Calculations on Ba3V6O17(O2) (space group P1) with r²SCAN0 yield a calculated smallest direct band-gap energy Eg,dir of 4.50 eV, a ρ_calc of 4.01 g cm⁻³ and an E_hull (compound itself excluded from the hull) of 45 meV/atom.
With r²SCAN+rVV10, we obtain for Zr4P2Te3 (space group P-3m1) a formation energy of -1.29 eV per atom.
Calculations on a (11-20) slab of GaAsSe3 (space group P3m1) with r²SCAN+rVV10 yield an E_surf of 0.44 J m-2.
With r²SCAN, we obtain for Nb7C3N6 (space group P-31m) a cell volume per atom of 11.8 Å³/atom.
Calculations on MgIn4Te4 (space group C2/m) with r²SCAN+rVV10 yield a ρ_calc of 5.72 g cm⁻³, an E_hull (compound itself excluded from the hull) of 70 meV/atom and an energy of cohesion of 2.94 eV per atom.
With r²SCAN, we obtain for Hf3TaOs2N (space group Fd-3m) a ρ_calc of 16.29 g cm⁻³, an E_hull (compound itself excluded from the hull) of -21 meV/atom, an energy of cohesion of 7.89 eV per atom and a density of states at the Fermi level of 0.45 per eV per atom.
With r²SCAN, we obtain for LiGa3As2S2 (space group P-4m2) a ρ_calc of 4.18 g cm⁻³ and an energy of cohesion of 3.51 eV per atom.
Calculations on MoAu2B4 (space group P-3m1) with r²SCAN yield a net magnetic moment μ of 0.00 μ_B/atom.